Computed values

| Crystal | Symmetry | Functional | Mean atomic volume [Å³/atom] |
|---|---|---|---|
| Hg3Cd3S3Te2Se | P31m, trigonal | Stillinger-Weber (force field) | 28.1 |
| yttrium germanide YGe3 | Cmcm, orthorhombic | r²SCAN | 20.7 |
| SnHfSi2O8 | P1, triclinic | GGA-PBE | 19.4 |
| Pd-Ni-Sn compound PdNiSn2 | Pmn21, orthorhombic | PET-OMat-S (machine-learned potential) | 18.5 |